First-principles data

compound; symmetry; system; method; length of the most stretched In–N bond at 0% shear strain [Å]; length of the most stretched In–N bond at 1.4% shear strain [Å]; length of the most stretched In–N bond at 3.5% shear strain [Å]; length of the most stretched In–N bond at 7% shear strain [Å]; length of the most stretched In–N bond at 10.5% shear strain [Å]; length of the most stretched In–N bond at 14% shear strain [Å]
InN; P6₃mc; B4 structure, fully relaxed (pure) shear in the (10-10)[-12-10] system; DFT (r2SCAN); 2.161; 2.163; 2.165; 2.168; 2.173; 2.178